At the HSE06 level, an O vacancy near the interface of amorphous HfO2 on amorphous InGaZn4O7 (0.8 Å into the amorphous HfO2 from interface 2, at a site bonded to 3 Hf) (remark: one site in one model; shallow levels aren't counted; the defect moves or rebonds away from this site; a lower structure may be missing) shows an only stable charge state within the gap of amorphous InGaZn4O7 of 2 e.
According to HSE06, defect complex of an oxygen vacancy and an added fluorine atom near the a-Al2O3/a-InGaZn4O7 heterointerface (2.2 Å deep in a-InGaZn4O7, measured from interface 1) (remark: one site in one model; shallow levels aren't counted) has an only stable charge state within the gap of amorphous InGaZn4O7 of 1 e.